First-principles data

r²SCAN gives BaTa4O11 in R32 an avg. Bader charge (Ba) of 1.65 e, an avg. Bader charge (Ta) of 3.05 e and an avg. Bader charge (O) of -1.26 e.

r²SCAN gives Sc11Si10 in I4/mmm an avg. Bader charge (Sc) of 1.49 e and an avg. Bader charge (Si) of -1.64 e.

r²SCAN predicts that Hf4RhPd3 in Pm has an avg. Bader charge (Hf) of 1.64 e, an avg. Bader charge (Rh) of -1.79 e and an avg. Bader charge (Pd) of -1.59 e.

r²SCAN+rVV10 predicts that LiBa3N in P63/mmc has an avg. Bader charge (Ba) of 0.90 e and an avg. Bader charge (N) of -1.82 e.

r²SCAN gives NaAgSe in Pnma an avg. Bader charge (Na) of 0.85 e, an avg. Bader charge (Ag) of 0.18 e and an avg. Bader charge (Se) of -1.03 e.

r²SCAN predicts that Pt7Sb in Fm-3m has an avg. Bader charge (Pt) of -0.16 e and an avg. Bader charge (Sb) of 1.14 e.

r²SCAN+rVV10 gives Cd2Sn2AsP3 in C2 an avg. Bader charge (Cd) of 0.62 e, an avg. Bader charge (Sn) of 1.00 e, an avg. Bader charge (As) of -0.71 e and an avg. Bader charge (P) of -0.84 e.

r²SCAN+rVV10 gives Sr3NiAs2 in Pnma an avg. Bader charge (Sr) of 1.32 e, an avg. Bader charge (Ni) of -0.50 e and an avg. Bader charge (As) of -1.73 e.

r²SCAN predicts that Sc4TiRh5 in P4/mmm has an avg. Bader charge (Sc) of 1.57 e, an avg. Bader charge (Ti) of 1.49 e and an avg. Bader charge (Rh) of -1.55 e.

r²SCAN+U gives Sr3FeRhO7 in I4mm an avg. Bader charge (Sr) of 1.61 e, an avg. Bader charge (Fe) of 1.93 e, an avg. Bader charge (Rh) of 1.72 e and an avg. Bader charge (O) of -1.21 e.

r²SCAN gives MgTiAu2 in Pmmm an avg. Bader charge (Mg) of 1.60 e, an avg. Bader charge (Ti) of 1.42 e and an avg. Bader charge (Au) of -1.51 e.

r²SCAN predicts that Sc2HfCuAu2Zn3 in Amm2 has an avg. Bader charge (Sc) of 1.64 e, an avg. Bader charge (Hf) of 1.72 e, an avg. Bader charge (Cu) of -0.79 e, an avg. Bader charge (Au) of -1.82 e and an avg. Bader charge (Zn) of -0.19 e.

r²SCAN gives Ba2LaAg2TaO8 in P4/mmm an avg. Bader charge (Ag) of 0.90 e, an avg. Bader charge (Ba) of 1.62 e, an avg. Bader charge (La) of 2.12 e, an avg. Bader charge (Ta) of 2.98 e and an avg. Bader charge (O) of -1.27 e.

r²SCAN gives Pd2PtSn in P4/mmm an avg. Bader charge (Pd) of -0.20 e, an avg. Bader charge (Pt) of -0.61 e and an avg. Bader charge (Sn) of 1.01 e.

r²SCAN+rVV10 predicts that C13H9N5O2 in P-1 has an avg. Bader charge (C) of 0.20 e, an avg. Bader charge (H) of 0.10 e, an avg. Bader charge (O) of -0.49 e and an avg. Bader charge (N) of -0.51 e.

r²SCAN+rVV10 predicts that BaNi in R-3m has an avg. Bader charge (Ba) of 0.75 e and an avg. Bader charge (Ni) of -0.73 e.

r²SCAN gives SrAu2In5 in Immm an avg. Bader charge (Sr) of 1.45 e, an avg. Bader charge (Au) of -1.18 e and an avg. Bader charge (In) of 0.18 e.

r²SCAN gives Ca3PtZn2 in Pnma an avg. Bader charge (Ca) of 1.32 e, an avg. Bader charge (Pt) of -1.89 e and an avg. Bader charge (Zn) of -1.04 e.

r²SCAN gives La2Ni3IrSb4 in P-4m2 an avg. Bader charge (La) of 1.56 e, an avg. Bader charge (Ni) of -0.38 e, an avg. Bader charge (Ir) of -1.17 e and an avg. Bader charge (Sb) of -0.20 e.

r²SCAN gives ZrFe2SiP in I4mm an avg. Bader charge (Zr) of 1.73 e, an avg. Bader charge (Fe) of -0.29 e, an avg. Bader charge (Si) of 0.07 e and an avg. Bader charge (P) of -1.22 e.

r²SCAN gives RhGe13Si17P in P1 an avg. Bader charge (Rh) of -0.90 e, an avg. Bader charge (Ge) of -0.15 e, an avg. Bader charge (Si) of 0.22 e and an avg. Bader charge (P) of -0.86 e.

r²SCAN predicts that AgCd2GaO4 in I-42m has an avg. Bader charge (Ag) of 0.58 e, an avg. Bader charge (Cd) of 1.24 e, an avg. Bader charge (Ga) of 1.89 e and an avg. Bader charge (O) of -1.24 e.

r²SCAN gives Al7C3N3 in P63mc an avg. Bader charge (Al) of 2.42 e, an avg. Bader charge (C) of -3.18 e and an avg. Bader charge (N) of -2.47 e.

r²SCAN gives ErBe13 in Fm-3c an avg. Bader charge (Er) of 1.53 e and an avg. Bader charge (Be) of -0.12 e.